First-principles data

thermal ALD of TiSi₂ on Si-terminated C54 TiSi₂(111) using Ti(N(CH₃)₂)4 followed by SiH₃CH₃, doses: 10 Pa for 2 s then 100 Pa for 10 s, with 5 s purges by a mean-field microkinetic model on RPBE//rev-vdW-DF2 (worse than guessing on published processes) (remark: this model missed its lab check; growth from the precursor alone may be false; the model has no sink for the precursor's carbon, so any that stays limits growth; saturation is unsure, as dense layers rebuild the surface; no growth of TiSi2, with solid C favoured; that may be false, as this functional puts deposition too far uphill; not yet steady) → net Si growth per cycle (100 °C) 0.016 atoms/nm², net Ti growth per cycle (100 °C) 0.00 atoms/nm²